Calculated properties

Ga6AsN5 in P31m was studied in GGA-PBEsol, where its mean atomic volume equals 13 A^3/atom.
Within GGA-PBEsol, a (100)-oriented CeNi2P2 surface in I4/mmm (7.8-Å-thick slab) is found to have a workfunction of 3.7 eV.
Within LDA, Y4AgSeS2 in P2/m is found to have a DOS within ~0.4 eV of EF of 0.541 states/eV per atom.
The neutral point defect Ag(i) in Ca2Pd3AgAs4 in P-4m2 (40 atoms per supercell) was studied in GGA-PBEsol, where its DOS within ~0.4 eV of EF equals 0.345 states/eV per atom.
Within r2SCAN+rVV10, the (001) surface of RhTaO4 in P2/c (7.7 Å film) is found to have an electron affinity χ of 5.6 eV.
The (101) surface of ScMo2Al4 in I4/mmm (16.5 Å film) was studied in SG4, where its computed bandgap energy equals 0.0 eV.
a (100)-oriented BaRu2BP surface in I4mm (6.0-Å-thick slab) was studied in PET-OMAD-S (machine-learned potential), where its E_surf equals 1.8 J/m2.
Au2SeCl2 in P-1 was studied in GGA-PBEsol, where its mean atomic volume equals 24 A^3/atom.
The neutral point defect Vac(P) (next to 3 Al and 1 Ga) in GaAl3P2As2 in R3m (32-atom supercell, elemental reference states) was studied in r²SCAN, where its formation energy equals 4.4 eV.
The (11-20) surface of BaSrPdAl in R3m (8.8 Å film) was studied in r2SCAN+D3(BJ), where its computed bandgap energy equals 0.0 eV.
Within HSE12s, a (10-10) slab of BaCu2Al (thickness: approx. 7 Å, indexing: ordered cell, substitution: Au for outermost Cu) is found to have a workfunction of 3.2 eV.
Within r²SCAN, the (0001) surface of Nb2V3Mo2 in R-3m (6.2 Å film) is found to have a nearest-neighbor distance averaged over all atoms of 2.629 Å, an extent of the slab's atomic coordinates along the surface normal of 5.193 Å and a min. internuclear distance of 2.596 Å.
Pb4SnSTe4 in Cm was studied in GGA-PBEsol, where its GH equals 27.17 GPa, its E_VRH equals 68.41 GPa, its isotropic Poisson ratio (VRH) equals 0.259, its polycrystalline P-wave velocity equals 3.247 km/s and its transverse elastic wave velocity in the polycrystal equals 1.852 km/s.
The point defect Au(Ga) in chalcopyrite AgGaSe2 (substituted fraction x = 1/8) was studied in PBEsol+D3(BJ) (remark: doubtful), where its net μ_spin per cell equals 0.229 μ_B and its highest spin magnetic moment among all atomic sites equals 0.025 μ_B.
Within r2SCAN+SOC, Ti substituting for Si in TaSi2 in P3212 (1 in 18) is found to have a ΔE_sub of 0.8 eV.
SrAgCu2Sb2 in P-3m1 was studied in r²SCAN, where its unit-cell parameter a equals 4.412 Å, its c-axis length equals 7.884 Å, its ρ_calc equals 7.072 g/cm³, its nearest-neighbor distance averaged over all atoms equals 2.786 Å and its min. internuclear distance equals 2.658 Å.